First-principles data

gaseous P(vinyl)3, name: trivinylphosphine by G0W0@ωB97X-D3(BJ)//ωB97X-D3(BJ) (remark: not checked against measurements) -> binding energy of occupied level 15, counted from the highest, with levels of like energy grouped 20.9 eV, binding energy of occupied level 16, counted from the highest, with levels of like energy grouped 24.2 eV, binding energy of occupied level 17, counted from the highest, with levels of like energy grouped 25.0 eV
gaseous IMe, name: 1,3-dimethylimidazol-2-ylidene by G0W0@ωB97X-D3(BJ)//ωB97X-D3(BJ) (remark: not checked against measurements) -> binding energy of occupied level 15, counted from the highest, with levels of like energy grouped 22.2 eV, binding energy of occupied level 16, counted from the highest, with levels of like energy grouped 23.0 eV, binding energy of occupied level 17, counted from the highest, with levels of like energy grouped 24.5 eV, binding energy of occupied level 18, counted from the highest, with levels of like energy grouped 28.1 eV, binding energy of occupied level 19, counted from the highest, with levels of like energy grouped 30.9 eV